Calculated properties

We ran DFT (PBEsol) on KCoMnAs2 (100) [I-4m2] (slab thickness = 5.7 Å) and found that its net magnetic moment μ is 0.70 μB per atom. We ran HSEsol on LaFeO3 [Pm-3m] and found that its net magnetic moment μ is 1.00 μB per atom. In experiments on LaFeO3 (orthorhombic perovskite, Pnma), the saturation moment per atom is 0.0088 μB (single crystal, in a saturating field, weak ferromagnetic moment of canted antiferromagnet). We ran DFT (PBEsol) on TiVO4 (100) [I-4m2] (slab thickness = 7.5 Å) and found that its net magnetic moment μ is 0.14 μB per atom. We ran DFT (r2SCAN) on MnNbSi2 (001) [P2_1] (slab thickness = 14.3 Å) and found that its net magnetic moment μ is 0.40 μB per atom. We ran vdW-DF-C09 on L10 NiPt (110) (slab thickness = 7.6 Å) and found that its net magnetic moment μ is 0.48 μB per atom. We ran DFT (PBE) on tetragonal MoO2 (100) (slab thickness = 11.5 Å) and found that its net magnetic moment μ is 0.28 μB per atom. We ran BLYP on CoAl2 [P-3m1] and found that its net magnetic moment μ is 0.16 μB per atom. We ran r2SCAN+D3(BJ) on VF4 [P2_1/c] and found that its net magnetic moment μ is 0.20 μB per atom. We ran DFT (LDA) on CsMnP [P4/nmm] and found that its net magnetic moment μ is 0.52 μB per atom. We ran DFT (PBEsol) on a (001) film of PtNi2 (about 12 Å thick ({110} on the underlying cubic axes), with Cu for the outermost Ni) and found that its net magnetic moment μ is 0.35 μB per atom. When BaSrZrRuO6 [Cm] is calculated with DFT (r2SCAN), the net magnetic moment μ is 0.20 μB per atom. When H4FeMnO4 [P2/m] is calculated with PW91 (remark: not the ground state), the net magnetic moment μ is 0.90 μB per atom. When spinel Ni2GeO4 is calculated with hybrid DFT (HSE06) (remark: doubtful), the net magnetic moment μ is 0.57 μB per atom. We ran DFT (r2SCAN) on the (110) surface of Mn2IrGe [F-43m] (4.1 Å film) and found that its net magnetic moment μ is 2.09 μB per atom. We ran DFT (LDA) on a two-dimensional (2D) nanosheet of AlVTe4 [P2/m] (2 ML) (remark: doubtful) and found that its net magnetic moment μ is 0.12 μB per atom. We ran DFT (LDA) on Co [Fm-3m] and found that its net magnetic moment μ is 1.62 μB per atom. Experimentally, Co (Fm-3m) has a saturation moment per atom of 1.74 μB (fcc, saturation magnetization). When CdMnTe2 [P-3m1] is calculated with DFT (LDA), the net magnetic moment μ is 1.06 μB per atom. When a (111)-oriented film of Fe (thickness of about 8 Å, with substitution of the outermost Fe by Co) is calculated with WC, the net magnetic moment μ is 1.33 μB per atom. When NiCu (110) [C2/m] (slab thickness = 9.5 Å) is calculated with DFT (PBEsol), the net magnetic moment μ is 0.18 μB per atom. We ran DFT (r2SCAN) on rutile CrO2 (001) (slab thickness = 5.8 Å) and found that its net magnetic moment μ is 0.67 μB per atom. We ran DFT (PBE) on NiAs-type CrTe and found that its net magnetic moment μ is 1.75 μB per atom. In the lab, it shows a saturation moment per atom of 1.2 μB (extrapolated to 0 K). We ran DFT (PBEsol) on Fe3Co2 (001) [I4/mmm] (slab thickness = 14.1 Å) and found that its net magnetic moment μ is 2.34 μB per atom. When Ni3Fe [Pmmn] is calculated with DFT (PBE), the net magnetic moment μ is 1.16 μB per atom. In experiments on Ni3Fe (Cu3Au type, Pm-3m), the saturation moment per atom is 1.2 μB (0 K, ordered state). We ran DFT (r2SCAN) on TiCo2InN [P4/mmm] and found that its net magnetic moment μ is 0.64 μB per atom.